Calculations on AlInGa4Sb6 (space group Cm) with WC (remark: doubtful: it includes the strain energy of another functional's geometry) yield a mixing energy relative to InGa2Sb3 and AlGa2Sb3 in the Imm2 structure of 1.935 meV per atom.